compound	case	functional	remark	result
sinoite (disilicon dinitride oxide)	vacant oxygen site next to hydrogen in an interstitial position (Va_O–Hᵢ), charge +1, atom: O with 2 Si at 1.62 Å, 3.2 Å from the defect	PBEsol ΔSCF on r2SCAN geometries	such values missed their lab check; the H fills the vacancy	O 1s BE shift vs. pristine crystal 0.65 eV
germanium (100)-(2×1) whose dimers each hold one SH and one hydrogen, with all SH on the same side of the row	etch step (*Ge)2(*GeH)Ge(SH) + H2O(g) + H2O(g) → (*Ge)2(*GeH)Ge(OH) + H2O(g) + H2S(g) (H2O replacing SH, with a second H2O as the proton's relay), at a site where one Ge atom starts bonded to S at 2.26, Ge at 2.45, Ge at 2.46, Ge at 2.50 Å, 1.28 nm² cell	HSE06-D3(BJ)//r2SCAN+rVV10	r2SCAN+rVV10 missed its lab check on barriers	barrier height measured from the adsorbed state 1.36 eV; energy of the transition state relative to the isolated reactants 0.39 eV; reverse barrier from the adsorbed products 0.11 eV; highest overall barrier between any state and a later state, with the desorption step counted 1.59 eV